- LiNi2P2 [I4/mmm], spin-orbit: if heavy: r2SCAN 300 K resistivity of 8-nm-wide square nanowires from r2SCAN, corrected for spin-orbit interaction where applicable 34.1 μΩ·cm
- TiWRe2 [R-3m, rhombohedral], (11-20) slab: r2SCAN workfunction 4.84 eV
- Li2BaY4Te6 [R3m, rhombohedral]: r2SCAN shear modulus G 22 GPa, Young's modulus 56 GPa
- Zr3BeB5 [P-62m], spin-orbit: if heavy: phonons alone in r2SCAN, at 300 K phonon contribution to the electrical resistivity at 300 K at the r2SCAN level, with any spin-orbit coupling (SOC) correction included 8.96 μΩ·cm, r2SCAN electron mean free path at 300 K, including any spin-orbit correction 18.7 nm